DFT results

With transition-state theory on HSE06-D3(BJ)//r2SCAN+rVV10, we obtain for the reaction OH* + BuNH2 → C4H10N* + H2O (BuNH2 = butylamine) on amorphous SiO2 with 4.1 OH/nm² (1.45 nm² slab cell, gas phase at 10 Pa) (remark: r2SCAN+rVV10 missed its lab check on sticking probabilities; a lower path may exist; one patch of a glass that a learned potential made; the slab has a lower form) a log10 of the net rate per site in s⁻¹ at 150 °C, ignoring competing reactions of -8.3, a log10 of the net rate per site in s⁻¹ at 250 °C, ignoring competing reactions of -5.7, a log10 of the net rate per site in s⁻¹ at 350 °C, ignoring competing reactions of -5.0 and a log10 of the net rate per site in s⁻¹ at 450 °C, ignoring competing reactions of -4.5.
With transition-state theory on rev-vdW-DF2//r2SCAN+rVV10, we obtain for the reaction N-H* + Ru(EtCp)(dmpd) → N-Ru(EtCp)* + Hdmpd (Ru(EtCp)(dmpd) = (2,4-dimethylpentadienyl)(ethylcyclopentadienyl)ruthenium) at a full inhibitor layer of acetylacetone (enol) (bound by Hacac + NH2* → C5H7O2* + NH3; 3.4 per nm²), less one molecule per cell, on amorphous Si3N4 film surface with NH2 and NH site densities of 4.3 and 4.3 nm⁻², respectively (1.16 nm² slab cell, gas phase at 10 Pa) (remark: not checked against measurements; a higher saddle may lie on the way; crowded by its periodic images; from a constrained structure, not a true saddle; its edge-sharing tetrahedra may be unusually reactive; one patch of a glass that a learned potential made; the constraint may raise the top; the separated products may be too high; the slab has a lower form; with estimated vibrations) a log10 of the net rate per site in s⁻¹ at 150 °C, ignoring competing reactions of -27.9, a log10 of the net rate per site in s⁻¹ at 250 °C, ignoring competing reactions of -22.9 and a log10 of the net rate per site in s⁻¹ at 350 °C, ignoring competing reactions of -19.4.
With transition-state theory on optB88-vdW//r2SCAN+rVV10, we obtain for the reaction Hf(NMe2)4 → C8H23HfN4* + H* (by C-H scission; Hf(NMe2)4 = tetrakis(dimethylamido)hafnium) at a full inhibitor layer of methoxytrimethylsilane (bound by SiMe3(OMe) → SiC4H11O* + ½ H2; 2.5 per nm²) on clean ruthenium (0001) surface (1.57 nm² slab cell, gas phase at 10 Pa) (remark: not checked against measurements; assumes that the H is carried off; with estimated vibrations) a log10 of the net rate per site in s⁻¹ at 150 °C, ignoring competing reactions of -6.7, a log10 of the net rate per site in s⁻¹ at 250 °C, ignoring competing reactions of -6.7 and a log10 of the net rate per site in s⁻¹ at 350 °C, ignoring competing reactions of -6.7.
Calculations on the reaction [C4H7O]* + HfI4 → I* + [C4H7O]HfI3* at a full inhibitor layer of butanal (bound by butanal → C4H7O* + ½ H2; 4.0 per nm²) on bare W(110) (1.48 nm² cell, gas at 10 Pa) with transition-state theory on optB88-vdW//r2SCAN+rVV10 (remark: not checked against measurements; a product has no bond to the surface, and might desorb; from a constrained structure, not a true saddle; the product can fall back, so it assumes a further step that takes 1 s; the top may be a constrained point on the way into the layer; with estimated vibrations) yield a log10 of the net rate per site in s⁻¹ at 150 °C, ignoring competing reactions of -3.7, a log10 of the net rate per site in s⁻¹ at 250 °C, ignoring competing reactions of -5.8 and a log10 of the net rate per site in s⁻¹ at 350 °C, ignoring competing reactions of -7.1.
With transition-state theory on optB88-vdW//r2SCAN+rVV10, we obtain for the reaction O-H* + MoCl5 → O-MoCl4* + HCl on amorphous HfO2 with 6.7 OH/nm² (1.19 nm² slab cell, gas phase at 10 Pa) (remark: r2SCAN+rVV10 missed its lab check on sticking probabilities; includes a rearrangement of the surface; one patch of a glass that a learned potential made; other bonds change too; the saddle may be that of another motion; with estimated vibrations) a log10 of the net rate per site in s⁻¹ at 150 °C, ignoring competing reactions of 2.6, a log10 of the net rate per site in s⁻¹ at 250 °C, ignoring competing reactions of 4.0, a log10 of the net rate per site in s⁻¹ at 350 °C, ignoring competing reactions of 4.1 and a log10 of the net rate per site in s⁻¹ at 450 °C, ignoring competing reactions of 4.1.
Calculations on the reaction O-H* + Ru(PhEt)(Et-chd) → O-Ru(PhEt)(Et-chd·H)* (Ru(PhEt)(Et-chd) = (1-ethyl-1,4-cyclohexadiene)(ethylbenzene)ruthenium) on amorphous Al2O3 with 7.2 OH/nm² (1.11 nm² slab cell, gas phase at 10 Pa) with transition-state theory on ωB97M-V//r2SCAN+rVV10 (remark: r2SCAN+rVV10 missed its lab check on sticking probabilities; a lower path may exist; crowded by its periodic images; one patch of a glass that a learned potential made; the product can fall back, so it assumes a further step that takes 1 s; the slab has a lower form) yield a log10 of the net rate per site in s⁻¹ at 150 °C, ignoring competing reactions of -13.1, a log10 of the net rate per site in s⁻¹ at 250 °C, ignoring competing reactions of -13.4, a log10 of the net rate per site in s⁻¹ at 350 °C, ignoring competing reactions of -13.9 and a log10 of the net rate per site in s⁻¹ at 450 °C, ignoring competing reactions of -14.2.
With transition-state theory on HSE06-D3(BJ)//r2SCAN+rVV10, we obtain for the reaction SiMe3(NMe2) → SiMe3* + NMe2* (SiMe3(NMe2) = (dimethylamino)trimethylsilane) on amorphous TiO2 with 4.1 OH/nm² (1.46 nm² slab cell, gas phase at 10 Pa) (remark: r2SCAN+rVV10 missed its lab check on sticking probabilities; one patch of a glass that a learned potential made; the product can fall back, so it assumes a further step that takes 1 s; with estimated vibrations) a log10 of the net rate per site in s⁻¹ at 150 °C, ignoring competing reactions of -0.2, a log10 of the net rate per site in s⁻¹ at 250 °C, ignoring competing reactions of -2.3, a log10 of the net rate per site in s⁻¹ at 350 °C, ignoring competing reactions of -4.2 and a log10 of the net rate per site in s⁻¹ at 450 °C, ignoring competing reactions of -5.7.
With transition-state theory on optB88-vdW//r2SCAN+rVV10, we obtain for the reaction [C6H4N3]* + MoCl5 → Cl* + [C6H4N3]MoCl4* at a full inhibitor layer of benzotriazole (bound by benzotriazole → C6H4N3* + ½ H2; 5.0 per nm²) on clean (100)-oriented TiN surface (1.78 nm² slab cell, gas phase at 10 Pa) (remark: not checked against measurements; a structure isn't fully relaxed; from a constrained structure, not a true saddle; its electronic state is in doubt; the adsorbed precursor is ionized, so this holds only at about one per cell; the final products' energy is unknown; with estimated vibrations) a log10 of the net rate per site in s⁻¹ at 250 °C, ignoring competing reactions of -55.8, a log10 of the net rate per site in s⁻¹ at 400 °C, ignoring competing reactions of -43.9 and a log10 of the net rate per site in s⁻¹ at 550 °C, ignoring competing reactions of -36.3.
With transition-state theory on r2SCAN+rVV10, we obtain for the reaction [C6H6N]* + HfCp2Cl2 → Cl* + [C6H6N]Hf(C5H5)2Cl (HfCp2Cl2 = dichlorobis(cyclopentadienyl)hafnium) at a full inhibitor layer of aniline (bound by aniline → C6H6N* + ½ H2; 5.4 per nm²), less one molecule per cell, on bare Cu(111) (1.48 nm² cell, gas at 10 Pa) (remark: not checked against measurements; a surface atom is drawn up, over an unknown barrier; an inhibitor lifts off the surface, over an unknown barrier; an unconfirmed saddle; with estimated vibrations) a log10 of the net rate per site in s⁻¹ at 150 °C, ignoring competing reactions of -23.0, a log10 of the net rate per site in s⁻¹ at 250 °C, ignoring competing reactions of -18.6 and a log10 of the net rate per site in s⁻¹ at 350 °C, ignoring competing reactions of -15.8.
With transition-state theory on rev-vdW-DF2//r2SCAN+rVV10, we obtain for the reaction Si-H* + PCl3 → Si-PCl2* + HCl on (110) face of silicon in which every outermost atom carries one hydrogen atom (1.25 nm² slab cell, gas phase at 10 Pa) (remark: this method missed its lab check on sticking probabilities; with estimated vibrations) a log10 of the net rate per site in s⁻¹ at 150 °C, ignoring competing reactions of -17.4, a log10 of the net rate per site in s⁻¹ at 250 °C, ignoring competing reactions of -13.9, a log10 of the net rate per site in s⁻¹ at 350 °C, ignoring competing reactions of -11.5 and a log10 of the net rate per site in s⁻¹ at 450 °C, ignoring competing reactions of -9.8.